compound & case & theory & remark & result \\
\hline
aqueous-phase scission of the Si–Si bond in SiF$_{3}$-SiF$_{3}$ (a molecular model of silicon) by HF & associative pathway, 3 additional explicit waters, etchant concentration 1 mol/L & LC-ωPBE-D3(BJ)/SMD//B3LYP-D4 & this method missed its lab check; no saddle was found, so a constrained structure stands in for it & Gibbs energy of the second transition state relative to the separated reactants (Si-Si breaks, 25 °C) 55.6 kJ/mol \\
SiF3-NHSi(OH)3 + H2O reaction in aqueous solution (Si–N cleavage, silicon nitride cluster model) & associative reaction in pure water with 3 more waters included explicitly & ωB97M-V/C-PCM//B3LYP-D4 & this method missed its lab check; in ωB97M-V/SMD it lies below a neighboring minimum, so is no barrier from that side & Gibbs energy of the second transition state relative to the separated reactants (H transfer, 25 °C) 11.6 kJ/mol \\
aqueous etch step in which H2O cleaves the Ge-Ge bond of Ge(GeH$_{3}$)$_{2}$(OH)-GeH$_{3}$ (cluster model of Ge) with assistance from H$_{3}$PO$_{4}$ & 3 additional explicit water molecules, 1 M etchant, direct pathway without adduct formation & ωB97M-V/C-PCM//B3LYP-D4 & this method missed its lab check; in ωB97M-V/SMD it lies below a neighboring minimum, so is no barrier from that side & Gibbs energy of the second transition state relative to the separated reactants (3 H transfers, 25 °C) 147.4 kJ/mol \\
Si–H bond-breaking reaction in the aqueous acid hydrolysis of Si(OH)$_{3}$-H by H$_{3}$O⁺ & associative pathway, 3 additional explicit waters, etchant concentration 1 mol/L & LC-ωPBE-D3(BJ)/SMD//B3LYP-D4 & this method missed its lab check; in ωB97M-V/SMD it lies below a neighboring minimum, so is no barrier from that side; a structure keeps a stray imaginary mode; probably too high, as the hydronium must stay beside the bond & Gibbs energy of the second transition state relative to the separated reactants (H transfer, 25 °C) 65.2 kJ/mol \\
the aqueous cleavage of the Si-Si bond of Si(SiH3)(OH)2-SiH3 (a cluster model of silicon) by HF & 6 further explicit waters, etchant at 1 mol/L, associative path & LC-ωPBE-D3(BJ)/SMD//B3LYP-D4 & this method missed its lab check; no saddle was found, so a constrained structure stands in for it & Gibbs energy of the second transition state relative to the separated reactants (Si-Si breaks, 25 °C) 88.5 kJ/mol \\
the aqueous cleavage of the Sn-N bond of Sn(OH)3-NHSn(OH)3 (a cluster model of the oxidised surface of a nitride of Sn) by HF2⁻ & 3 further explicit waters, etchant at 1 mol/L, a path on which the metal first binds the new group & r²SCAN-D4/SMD//B3LYP-D4 & this method missed its lab check; includes the metal's uptake of water; the metal may hold too few waters; forms with a further bridge, which can be much lower, were left out & Gibbs energy of the second transition state relative to the separated reactants (Sn-F forms and H transfer, 25 °C) -118.2 kJ/mol; Gibbs energy of the second intermediate relative to the separated reactants (with the bond whole and a new group other than water on the metal, 25 °C) -177.8 kJ/mol; Gibbs energy of the third transition state relative to the separated reactants (Sn-N breaks, 25 °C) -102.5 kJ/mol \\
the aqueous cleavage of the Si-N bond of Si(NH2)(OH)2-NHSiH3 (a cluster model of silicon nitride) by HF with HCl & 3 further explicit waters, etchant at 1 mol/L, its parts already together, associative path & r²SCAN-D4/SMD//B3LYP-D4 & this method missed its lab check; in ωB97M-V/SMD it lies below a neighboring minimum, so is no barrier from that side & Gibbs energy of the second transition state relative to the separated reactants (H transfer, 25 °C) -57.4 kJ/mol \\
F⁻ attack on a SiH$_{2}$F-GeH$_{3}$ cluster representing SiGe with Si–Ge bond rupture in aqueous medium & associative pathway, 3 additional explicit waters, etchant concentration 1 mol/L & DLPNO-CCSD(T)/CBS//B3LYP-D4 plus ωB97M-V/SMD solvation & this method missed its lab check & Gibbs energy of the second transition state relative to the separated reactants (Si-Ge breaks, 25 °C) 34.9 kJ/mol; Gibbs energy of the second intermediate relative to the separated reactants (with the bond broken and a new group on the center, 25 °C) 31.1 kJ/mol \\
HF/H$_{3}$O⁺-mediated Hf–O bond cleavage in Hf(OH)$_{3}$–OY(OH)$_{2}$(H$_{2}$O) in water, a cluster model of doped or mixed HfO$_{2}$ & explicit solvation by 3 extra waters, 1 molar etchant in preassociated form, bond from metal to entering group formed first & PBE0-D3(BJ)/SMD//B3LYP-D4 & this method missed its lab check; in ωB97M-V/SMD it lies below a neighboring minimum, so is no barrier from that side; includes the metal's uptake of water; the metal may hold too few waters; forms with a further bridge, which can be much lower, were left out & Gibbs energy of the second transition state relative to the separated reactants (H transfer, 25 °C) -163.8 kJ/mol; Gibbs energy of the third transition state relative to the separated reactants (Hf-O breaks, 25 °C) -166.2 kJ/mol \\
aqueous-phase Hf–O bond breaking by HCl in the Hf(OH)$_{3}$-OZr(OH)$_{3}$ cluster modelling doped or mixed-composition HfO$_{2}$ & explicit solvation by 3 extra waters, 1 molar etchant in preassociated form, bond from metal to entering group formed first & LC-ωPBE-D3(BJ)/SMD//B3LYP-D4 & this method missed its lab check; includes the metal's uptake of water; the metal may hold too few waters; forms with a further bridge, which can be much lower, were left out & Gibbs energy of the second transition state relative to the separated reactants (Hf-O breaks, 25 °C) -75.9 kJ/mol \\
Si–N bond-breaking reaction between H$_{3}$PO$_{4}$ and Si(NH$_{2}$)$_{2}$(OH)-NHSiH$_{3}$ (silicon nitride in the cluster approximation) under aqueous conditions & associative pathway, 3 additional explicit waters, etchant concentration 1 mol/L & DLPNO-CCSD(T)/CBS//B3LYP-D4 plus ωB97M-V/SMD solvation & this method missed its lab check & Gibbs energy of the second transition state relative to the separated reactants (2 H transfers, 25 °C) -17.5 kJ/mol; Gibbs energy of the second intermediate relative to the separated reactants (adduct, 25 °C) -54.4 kJ/mol; Gibbs energy of the third transition state relative to the separated reactants (Si-O forms, 25 °C) -10.1 kJ/mol \\
water attack facilitated by H$_{3}$PO$_{4}$(aq) on the SiN_x model cluster Si(NHSiH$_{3}$)(NH$_{2}$)$_{2}$-NH$_{2}$ with rupture of the Si–N bond & associative pathway, 3 additional explicit waters, etchant concentration 1 mol/L & ωB97M-V/SMD//B3LYP-D4 & this method missed its lab check & Gibbs energy of the second transition state relative to the separated reactants (2 H transfers, 25 °C) -10.4 kJ/mol; Gibbs energy of the third intermediate relative to the separated reactants (adduct, 25 °C) -59.5 kJ/mol \\